At the HSE level, Co2WSi2 (space group Fmmm) shows a N(E) within ~0.4 eV of E_F of 0.418 states/eV per atom, an isotropic shear modulus μ (Hill approximation) of 107.3 GPa, a Young's modulus (Voigt–Reuss–Hill average) of 282.4 GPa, a c11 of 379.2 GPa, a c12 of 203.6 GPa and a c13 of 178.1 GPa.
At the HSE level, a neutral Pd-site vacancy (site 1 of 5) in ZrPd14In (space group P4/mmm) (32-atom supercell, referenced to the pure elements) (remark: doubtful: it includes the strain energy of another functional's geometry) shows a ΔE_f of 1.70 eV.
According to r²SCAN, Nb2MoZn (space group P4/mmm) has a N(E) within ~0.4 eV of E_F of 0.532 states/eV per atom.
According to GGA-PBEsol, LaCu3P2 (space group C2/m) (remark: without LO-TO splitting) has a top zone-centre optical mode of 340 1/cm.